Simulation summary

crystal; symmetry; case; theory; remark; result; experiment
Mg4HgS5; Cmc21; (110) surface; r2SCAN; -; surface energy σ 0.5 J/m2; -
Y₂CuSe; Cmcm; -; HSE06; -; computed E_gap 0.0 eV; -
Ba6Ga2O; P21/c; -; HSE06; -; heat of formation -0.7 eV per atom; -
Mn2FeCr3O8; R-3m; (01-15) surface; r2SCAN+U; may be polar; surface energy σ 1.7 J/m2; -
YbSe₂; I4/mcm; -; r2SCAN; -; heat of formation -1.5 eV per atom; -
full-Heusler Co₂MnSn; -; -; r2SCAN, from the optical spectrum; -; free-carrier plasma energy 5.22 eV; -
Ta₅Ge₃; I4/mcm; -; r2SCAN; -; net spin moment 0.0 μB per atom; -
Ta₂W; I4/mmm; without spin polarization; r2SCAN; -; bulk modulus B 236 GPa; -
Hf2O(AsO4)2; C2/m; temperature: 300; Boltzmann equation in PET-MAD, on a structure that the potential relaxed and DFT didn't; -; "relative coherence contribution to the lattice thermal conductivity at 300 K (BTE, machine-learned potential) 10.27 %; relative weight of the four-phonon channel in the scattering of phonons that carry heat, from MLIP-based Boltzmann transport at 300 K 14.2 %; cutoff MFP giving half of the total lattice thermal conductivity at 300 K by the BTE with a machine-learned force field 18.9 nm; aa component of the lattice thermal conductivity tensor at 300 K (phonon Boltzmann equation, ML interatomic potential) 2.64 W/m-K; BTE-calculated LTC along the b axis at 300 K using a machine-learning force field (MLFF) 5.08 W/m-K; κL,c(300 K) from MLIP + phonon BTE 2.26 W/m-K"; -
ScHf₂N₂; Immm; -; the Boltzmann equation for a metal (r2SCAN, scaled by Ziman's formula, with PBEsol's spin-orbit correction); -; phonon-limited resistivity at 77 K from the Ziman formula (r2SCAN, including any spin-orbit correction) 4.04 uOhm cm; -
K2NiF4-type CaNdAlO₄; I4mm; -; r2SCAN+U; -; "crystal density 5.56 g/cm³; E_hull (compound itself excluded from the hull) 12 meV atom⁻¹"; CaNdAlO4 (K2NiF4 type, I4/mmm): density = 5.52 g/cm³
Sc₂NiGaSi₅; Amm2; -; r2SCAN; -; "relative width of the superconducting gap distribution on the Fermi surface in r2SCAN, with any spin-orbit coupling correction 70 %; London magnetic penetration depth of the defect-free crystal 55 nm; coherence length ξ of the defect-free superconductor from r2SCAN, with any correction for spin-orbit interaction 263 nm; λ⟨ω²⟩ (r2SCAN, with any SOC correction) 346 meV²; logarithmic average phonon frequency ω_log in r2SCAN, including any spin-orbit correction 21.3 meV"; -
Y₂Ge₃; Immm; -; r2SCAN; -; "shear modulus 51 GPa; Young's modulus (Y) 126 GPa"; -
MgCdSe2; P-4m2; -; r2SCAN; -; electron effective mass m* 0.18 m0; -
alpha-copper(II) orthovanadate; -; -; r2SCAN+U; without scattering by spins; "a-axis lattice thermal conductivity κ_lat at 300 K (r2SCAN+U, phonon BTE) 3.29 W/m-K; r2SCAN+U phonon thermal conductivity in the b direction at 300 K from the Boltzmann transport equation 2.16 W/m-K; c-axis lattice thermal conductivity at 300 K from the Boltzmann transport equation with r2SCAN+U 3.10 W/m-K; largest eigenvalue of κ_lat (r2SCAN+U, phonon BTE, T = 300 K) 4.13 W/m-K; average lattice thermal conductivity of the isotopically pure crystal at 300 K (BTE, r2SCAN+U) 2.83 W/m-K"; -
CsZnTiOF₅; Imma; -; r2SCAN's bands fitted to HSE06's (with spin-orbit coupling); -; band gap (+) or band overlap (−) of the band structure used, in HSE06 with SOC 4.95 eV; -